Computed values

We ran r²SCAN on SrCa₃Sn₂ [Pmc2₁] and found that its effective mass of holes in the c direction is 0.20 m₀, its hole effective mass along [010] is 1.6 m₀ and its a-axis hole effective mass is 2.0 m₀.
When C₃H₄N₂OS [P2₁/c] is calculated with r²SCAN+rVV10, the hole effective mass at 15° from the normal to the bc plane is 12 m₀, the hole effective mass along [010] is 14 m₀ and the m* of holes at 15° from the c-axis is 18 m₀.
When Na₄MgF₆ [R-3c] is calculated with r²SCAN, the valence-band hole effective mass within the ab plane is 14 m₀ and the effective mass of holes in the c direction is 32 m₀.
When AgFeCl₃ [C2/m] is calculated with r²SCAN+U+rVV10, the hole effective mass along [010] is 7.0 m₀ and the valence-band hole effective mass at an angle of 26° to the reciprocal axis c* is 48 m₀.